Computed values

Calculations on tetragonal WMoSe6 [#123] with PET-OMAD-S (machine-learned potential) yield a shear modulus (Hill average) of 25.07 GPa, a Young's modulus (Hill average) of 68.15 GPa, an elastic constant C11 of 176.4 GPa, an elastic constant C12 of 33.14 GPa, an elastic constant C13 of 33.24 GPa and an elastic constant C33 of 173.4 GPa.
Calculations on trigonal CaMg2As2 [#164] with WC yield a shear modulus (Hill average) of 37.84 GPa, a Young's modulus (Hill average) of 91.88 GPa, an elastic constant C11 of 106.8 GPa, an elastic constant C12 of 36.37 GPa and an elastic constant C13 of 27.85 GPa.
Calculations on trigonal Ba3ZrSn2O9 [#164] with r2SCAN yield a shear modulus (Hill average) of 100.4 GPa, a Young's modulus (Hill average) of 249.2 GPa, an elastic constant C11 of 293.8 GPa, an elastic constant C12 of 93.48 GPa and an elastic constant C13 of 94.69 GPa.
With MACE-MPA-0 (machine-learned potential), we obtain for rhombohedral Ni2SSe [#166] a shear modulus (Hill average) of 41.24 GPa, a Young's modulus (Hill average) of 110.2 GPa, an elastic constant C11 of 176.3 GPa, an elastic constant C12 of 84.88 GPa, an elastic constant C13 of 88.14 GPa and an elastic constant C33 of 138.2 GPa.
Calculations on YScTa2O8 [P2] with SevenNet-l3i5 (machine-learned potential) yield a shear modulus (Hill average) of 54.51 GPa, a Young's modulus (Hill average) of 145.2 GPa, a Poisson's ratio (Hill average) of 0.332, a longitudinal speed of sound in a polycrystal of 5.619 km/s, a transverse speed of sound in a polycrystal of 2.820 km/s and an elastic Debye temperature of 404.7 K.
Calculations on cubic ScAlO3 (scandium orthoaluminate) [#221] with MACE-MPA-0 (machine-learned potential) yield a shear modulus (Hill average) of 124.8 GPa, a Young's modulus (Hill average) of 314.0 GPa, an elastic constant C11 of 421.1 GPa, an elastic constant C12 of 114.1 GPa, an elastic constant C44 of 108.6 GPa and a Poisson's ratio (Hill average) of 0.258. Experimentally, ScAlO3 (perovskite, Pnma) has a shear modulus of 140 GPa (isotropic aggregate).
Calculations on tetragonal BaAl2Te4 [#97] with PET-OMat-S (machine-learned potential) yield a shear modulus (Hill average) of 12.46 GPa, a Young's modulus (Hill average) of 31.11 GPa, an elastic constant C11 of 30.28 GPa, an elastic constant C12 of 14.39 GPa, an elastic constant C13 of 11.93 GPa and an elastic constant C33 of 51.58 GPa.
With PET-OMat-S (machine-learned potential), we obtain for PbSiGe2 [P-4m2] a shear modulus (Hill average) of 24.74 GPa, a Young's modulus (Hill average) of 63.42 GPa, an elastic constant C11 of 83.65 GPa, an elastic constant C12 of 28.89 GPa, an elastic constant C13 of 35.56 GPa and an elastic constant C33 of 69.24 GPa.